Computed values

- cubic Y2O3, Ti_Y center, on the 8a site with 6 O neighbours at a mean 2.28 Å: r2SCAN with HSE06 band edges (remark: this method missed its lab check on levels) zero-phonon line energy E_ZPL for capture of a hole by the defect with charge 0 3.98 eV, reorganization energy for hole capture by the q = 0 defect 1.09 eV, average vibrational quantum for hole capture by a center of charge 0 62 meV, Huang–Rhys factor (lower bound) for hole capture in the 0 charge state 17.4, classical barrier for nonradiative hole capture in charge state 0 1.93 eV, emission FWHM at room temperature for hole capture in charge state 0 0.67 eV
- acid hydrolysis of the Si–N bond in the silicon nitride cluster model Si(NH2)(OH)2-NH2 by H3O⁺ in aqueous solution, 3 further explicit waters, etchant at 1 mol/L, associative path: ωB97M-V/SMD//B3LYP-D4 (remark: this method missed its lab check) electronic energy of the third intermediate (an adduct) with respect to the isolated reactants -160.8 kJ/mol, electronic energy of TS4 (Si–N bond cleavage) relative to the separated reactants -116.7 kJ/mol, E_el(product complex) − E_el(separated reactants) -180.8 kJ/mol
- C15 Al2Y: r2SCAN + spin-orbit coupling (remark: not checked against measurements) e-ph coupling constant 0.350, electron–phonon transport coupling parameter 0.359, logarithmic mean phonon energy, ω_log 22.4 meV
- the reaction BC* → B* + C* on Al-terminated RuAl(100): harmonic transition-state theory on RPBE//rev-vdW-DF2 decadic logarithm of the forward rate coefficient in s⁻¹ at 200 °C -7.6, decadic logarithm of the forward rate coefficient in s⁻¹ at 300 °C -4.0, decadic logarithm of the forward rate coefficient in s⁻¹ at 400 °C -1.5, log10 k_b (s⁻¹ per site, unit coverages) at 300 °C 6.8
- gaseous ZnEt2(NCMe)⁺, doublet, cation of: (acetonitrile)diethylzinc: ωB97X-D3(BJ) highest Hirshfeld spin population on one ethyl ligand 0.72, Hirshfeld spin population on the acetonitrile ligand 0.01
- first transition state for Ge–Si bond cleavage in GeH(OH)2-SiH3 (SiGe cluster model) by HF in water, 3 further explicit waters, etchant at 1 mol/L, associative path; at this point: Ge-F forms and 2 H transfers: ωB97M-V/SMD//B3LYP-D4 Ge-Si Wiberg bond order (bond to the leaving group) 0.94, central Ge atomic charge (IAO) 1.02 e, IAO-derived partial atomic charge on the Si being displaced 0.42 e, Ge-F Wiberg bond order (forming bond) 0.16
- amorphous 3:1:2 indium-gallium-zinc oxide, O atom (bonded to 2 In and 1 Ga at 1.83 to 2.22 Å), defect-free, quenched sample 2: r²SCAN (remark: such values missed their lab check; a learned potential made the glass) ¹⁷O quadrupole coupling C_Q (eQV_zz/h) 4.61 MHz, electric field gradient asymmetry parameter 0.55
- clean TiN(100) surface, reaction [C6H6N]* + Ru(PhEt)(Et-chd) → [C6H6N]Ru(PhEt)* + Et-chd (Ru(PhEt)(Et-chd) = (1-ethyl-1,4-cyclohexadiene)(ethylbenzene)ruthenium) at a full inhibitor layer of aniline (bound by aniline → C6H6N* + ½ H2; 4.5 per nm²), less one molecule per cell,, 1.78 nm² cell: rev-vdW-DF2//r2SCAN+rVV10 (remark: not checked against measurements; from a constrained structure, not a true saddle) ΔE‡ relative to the separated reactants 1.86 eV
- electron-impact dissociative attachment of CF2Cl gas forming CFCl and F⁻: PBE0-D3(BJ)//ωB97X-D3(BJ) (remark: not checked against measurements) thermochemical onset at 0 K 0.95 eV
- adsorbate-free Ru (0001) facet, C atom (bonded to 3 F, and to Ru of the surface) of intact adsorbed CF3, coverage 0.99 per nm²: r2SCAN ΔSCF on r2SCAN+rVV10 geometries (remark: its lab check passed, but had no case like this) binding energy E_b of the carbon 1s level with respect to the Fermi energy after calibration to one experimental line 289.49 eV
- aqueous [VO2(H2PO4)(H2O)3], distorted octahedral, singlet, ligand bound by 1 phosphoryl O, protonated at phosphoryl O ×2; ligand, in any protonation state: phosphate: B3LYP-D4/C-PCM with no outer waters bond length from V to the ligand's phosphoryl O 1.936 Å, V–O distance (terminal oxo) 1.611 Å, shortest V–OH2 bond length 2.097 Å, longest V–OH2 bond length 2.313 Å
- (0001) surface of β-Si3N4 with NH2 and NH coverages of 6.0 and 6.0 nm⁻², C atom (in C8H10O2Ru; bonded to 3 C and Ru; one of 2 alike) of the adsorbed product of the step Ru(dmbd)(CO)3 → Ru(dmbd)(CO)2* + CO (dmbd = 2,3-dimethylbutadiene), coverage 0.67 per nm²: HSE06 ΔSCF on r2SCAN+rVV10 geometries (remark: its lab check passed, but had no case like this; the product may have lower forms) BE(C 1s) relative to E_vac of the surface prior to adsorption (single-line experimental calibration) 289.02 eV
- F-terminated monoclinic HfO2(001) (7.6 bridging F/nm²), surface Hf atom (bonded to 4 O and 2 F; 1.1 Å below the surface's top heavy atom; one of 4 alike): r2SCAN ΔSCF on r2SCAN+rVV10 geometries (remark: its lab check passed, but had no case like this; one of several forms of this termination; the surface is metastable, as it has a lower form; less sure for a transition metal in a compound) Hf 4f7/2 chemical shift referenced to the substrate's own Hf 4f7/2 line 0.17 eV, initial-state contribution to the substrate-referenced hafnium 4f7/2 binding-energy shift -0.20 eV, final-state contribution to the Hf 4f7/2 core-level shift relative to the substrate peak 0.37 eV
- orthorhombic YNiAl3 (space group Pnma, No. 62), r2SCAN structure, axes b < a < c: r2SCAN + spin-orbit coupling ballistic conductance per unit area across the (111) plane 0.524 ×10¹⁵ S/m²
- amorphous 4:2:3 indium-gallium-zinc oxide, H atom (of a hydroxyl; nearest O at 0.975 and 1.88 Å; its O has Zn at 2.12 Å (which has 4 O), In at 2.22 Å (6 O), In at 2.38 Å (4 O)) at interstitial H (charge -1; as a hydroxyl; nearest metals Zn at 2.7 Å, Ga at 2.7 Å, Zn at 2.7 Å, In at 2.8 Å and In at 3.0 Å): HSE06 on r2SCAN geometries (remark: such values missed their lab check, which had only other elements; a learned potential made the glass; metals trap two of the electrons, and in HSE06 such forms are almost never as stable as charge +1; includes a lasting rearrangement of the glass) ²H quadrupolar coupling constant (C_Q) 0.263 MHz, electric field gradient asymmetry parameter 0.04
- electron-impact dissociative attachment of MoO2(OH) gas forming MoO(OH) and O⁻: CCSD(T)//ωB97X-D3(BJ) (remark: not checked against measurements; some of this molecule's thresholds have a large triples correction) thermochemical onset at 0 K 4.99 eV